Computed values

Calculations on Ba2 Pd1 S1 (R-3m) (in the unit cell of Ba2PdSe) with PBEsol yield a shear modulus (Hill average) of 18.02 GPa, a Young's modulus (Hill average) of 45.20 GPa, an elastic constant C11 of 52.80 GPa, an elastic constant C12 of 16.78 GPa and an elastic constant C13 of 20.96 GPa. With PET-OMat-S (machine-learned potential), we obtain for TiNbAs (P4/nmm) a shear modulus (Hill average) of 67.57 GPa, a Young's modulus (Hill average) of 175.3 GPa, an elastic constant C11 of 233.5 GPa, an elastic constant C12 of 104.4 GPa, an elastic constant C13 of 84.55 GPa and an elastic constant C33 of 286.2 GPa. Calculations on Ag1 In3 Ni8 (R3m) with PET-OMat-S (machine-learned potential) yield a shear modulus (Hill average) of 39.87 GPa, a Young's modulus (Hill average) of 109.0 GPa, an elastic constant C11 of 195.3 GPa, an elastic constant C12 of 110.5 GPa, an elastic constant C13 of 104.7 GPa and an elastic constant C33 of 194.1 GPa. Calculations on In1 O3 Sc1 (R-3) with MACE-MPA-0 (machine-learned potential) yield a shear modulus (Hill average) of 57.47 GPa, a Young's modulus (Hill average) of 148.8 GPa, an elastic constant C11 of 250.7 GPa, an elastic constant C12 of 105.5 GPa, an elastic constant C13 of 65.32 GPa and an elastic constant C33 of 157.0 GPa. Calculations on F6 Na2 U1 (P321) with PBEsol yield a shear modulus (Hill average) of 25.18 GPa, a Young's modulus (Hill average) of 65.27 GPa, an elastic constant C11 of 78.20 GPa, an elastic constant C12 of 38.81 GPa, an elastic constant C13 of 29.27 GPa and an elastic constant C33 of 137.5 GPa. Calculations on Ti4MgSiC2 (P-6m2) with PET-OMAD-S (machine-learned potential) yield a shear modulus (Hill average) of 72.73 GPa, a Young's modulus (Hill average) of 180.1 GPa, an elastic constant C11 of 248.1 GPa, an elastic constant C12 of 71.25 GPa, an elastic constant C13 of 50.28 GPa and an elastic constant C33 of 202.2 GPa. Calculations on Cs1 Ge1 Sb1 (P63mc) with PBEsol yield a shear modulus (Hill average) of 15.88 GPa, a Young's modulus (Hill average) of 39.98 GPa, an elastic constant C11 of 47.53 GPa, an elastic constant C12 of 20.72 GPa, an elastic constant C13 of 15.57 GPa and an elastic constant C33 of 49.64 GPa. With SevenNet-0+D3(BJ) (machine-learned potential), we obtain for Sr2SeI2 (R-3m) a shear modulus (Hill average) of 7.31 GPa, a Young's modulus (Hill average) of 19.16 GPa, an elastic constant C11 of 33.10 GPa, an elastic constant C12 of 12.20 GPa, an elastic constant C13 of 10.61 GPa and an elastic constant C33 of 22.05 GPa. Calculations on Sr3PbH2 (Cmcm) with SevenNet-l3i5 (machine-learned potential) (remark: doubtful: it relaxed to a cell whose proportions differ from the given one's by over 8%) yield a shear modulus (Hill average) of 15.07 GPa, a Young's modulus (Hill average) of 39.23 GPa, a Poisson's ratio (Hill average) of 0.301, a longitudinal speed of sound in a polycrystal of 3.284 km/s, a transverse speed of sound in a polycrystal of 1.751 km/s and an elastic Debye temperature of 195.2 K. With MACE-MPA-0 (machine-learned potential), we obtain for Pd6Ni2AuSn3 (C2/m) a shear modulus (Hill average) of 48.88 GPa, a Young's modulus (Hill average) of 131.2 GPa, a Poisson's ratio (Hill average) of 0.342, a longitudinal speed of sound in a polycrystal of 4.261 km/s, a transverse speed of sound in a polycrystal of 2.086 km/s and an elastic Debye temperature of 276.1 K. Calculations on Hg3 Mg1 Se1 Te3 (P3m1) with PET-MAD-S 1.6 (machine-learned potential) yield a shear modulus (Hill average) of 11.41 GPa, a Young's modulus (Hill average) of 31.20 GPa, an elastic constant C11 of 54.94 GPa, an elastic constant C12 of 33.34 GPa, an elastic constant C13 of 26.82 GPa and an elastic constant C33 of 68.51 GPa. Calculations on Cd1 F3 Na1 (R3c) (in the unit cell of NaHgF3) with PET-MAD-S 1.6 (machine-learned potential) yield a shear modulus (Hill average) of 21.38 GPa, a Young's modulus (Hill average) of 55.59 GPa, an elastic constant C11 of 79.43 GPa, an elastic constant C12 of 36.63 GPa, an elastic constant C13 of 33.16 GPa and an elastic constant C33 of 58.26 GPa. Calculations on Bi1 O3 Ti1 (Pm-3m) with PET-OMat-S (machine-learned potential) yield a shear modulus (Hill average) of 57.75 GPa, a Young's modulus (Hill average) of 156.5 GPa, an elastic constant C11 of 286.1 GPa, an elastic constant C12 of 126.0 GPa, an elastic constant C44 of 46.32 GPa and a Poisson's ratio (Hill average) of 0.355. With vdW-DF-C09, we obtain for Br2 Cl1 Cs4 H1 (P2/m) a shear modulus (Hill average) of 6.26 GPa, a Young's modulus (Hill average) of 16.26 GPa, a Poisson's ratio (Hill average) of 0.299, a longitudinal speed of sound in a polycrystal of 2.433 km/s and a transverse speed of sound in a polycrystal of 1.304 km/s. Calculations on Au6 Ni5 (Immm) with MACE-MPA-0 (machine-learned potential) yield a shear modulus (Hill average) of 25.55 GPa, a Young's modulus (Hill average) of 72.13 GPa, a Poisson's ratio (Hill average) of 0.412, a longitudinal speed of sound in a polycrystal of 3.414 km/s, a transverse speed of sound in a polycrystal of 1.323 km/s and an elastic Debye temperature of 180.1 K. Calculations on Ga2 O8 Sb1 Ta1 (Cmmm) (under 6 GPa) with PBEsol yield a shear modulus (Hill average) of 102.0 GPa, a Young's modulus (Hill average) of 267.8 GPa, a Poisson's ratio (Hill average) of 0.312, a longitudinal speed of sound in a polycrystal of 7.090 km/s and a transverse speed of sound in a polycrystal of 3.704 km/s. With MACE-MPA-0 (machine-learned potential), we obtain for Cd2 In3 Mg1 Sc6 (C2/m) a shear modulus (Hill average) of 28.39 GPa, a Young's modulus (Hill average) of 73.69 GPa, a Poisson's ratio (Hill average) of 0.298, a longitudinal speed of sound in a polycrystal of 4.317 km/s, a transverse speed of sound in a polycrystal of 2.316 km/s and an elastic Debye temperature of 272.4 K. Calculations on N2 O1 Sc1 Ta1 (P4mm) (under 10 GPa) with MACE-MPA-0 (machine-learned potential) yield a shear modulus (Hill average) of 25.75 GPa, a Young's modulus (Hill average) of 69.83 GPa, an elastic constant C11 of 240.1 GPa, an elastic constant C12 of 84.36 GPa, an elastic constant C13 of 99.99 GPa and an elastic constant C33 of 68.74 GPa. Calculations on Cd5 Hg1 S4 Te2 (P3m1) with PBEsol yield a shear modulus (Hill average) of 14.64 GPa, a Young's modulus (Hill average) of 40.15 GPa, an elastic constant C11 of 72.46 GPa, an elastic constant C12 of 43.92 GPa, an elastic constant C13 of 38.35 GPa and an elastic constant C33 of 82.83 GPa. With MACE-MPA-0 (machine-learned potential), we obtain for half-Heusler ThRhSb a shear modulus (Hill average) of 46.85 GPa, a Young's modulus (Hill average) of 124.8 GPa, an elastic constant C11 of 202.7 GPa, an elastic constant C12 of 84.57 GPa, an elastic constant C44 of 40.10 GPa and a Poisson's ratio (Hill average) of 0.332. Calculations on Cu1 La1 S1 Te1 (R-3m) with PET-OMat-S (machine-learned potential) yield a shear modulus (Hill average) of 12.51 GPa, a Young's modulus (Hill average) of 34.96 GPa, an elastic constant C11 of 86.24 GPa, an elastic constant C12 of 51.32 GPa, an elastic constant C13 of 38.84 GPa and an elastic constant C33 of 81.20 GPa. Calculations on Ge1 Hf3 O8 (I-42m) (in the unit cell of Hf3SiO8) with PBEsol yield a shear modulus (Hill average) of 69.58 GPa, a Young's modulus (Hill average) of 190.8 GPa, an elastic constant C11 of 435.9 GPa, an elastic constant C12 of 218.3 GPa and an elastic constant C13 of 138.8 GPa. Calculations on Sr2AuCuP2 (P-6m2) (on the lattice of Sr2NiCuP2) with PET-OMat-S (machine-learned potential) yield a shear modulus (Hill average) of 48.08 GPa, a Young's modulus (Hill average) of 123.8 GPa, an elastic constant C11 of 193.5 GPa, an elastic constant C12 of 82.33 GPa, an elastic constant C13 of 57.69 GPa and an elastic constant C33 of 121.7 GPa. With PBEsol, we obtain for K5AgO2Se (P4/mmm) (on the lattice of K5AgO2Po) a shear modulus (Hill average) of 10.50 GPa, a Young's modulus (Hill average) of 26.42 GPa, an elastic constant C11 of 34.36 GPa, an elastic constant C12 of 5.07 GPa and an elastic constant C13 of 10.61 GPa.